Computed values

According to HSE, amorphous In-Ga-Zn oxide (In:Ga:Zn = 5:1:6) (remark: a learned potential made the glass; not checked against measurements) has an average effective mass of electrons of 0.237 m₀.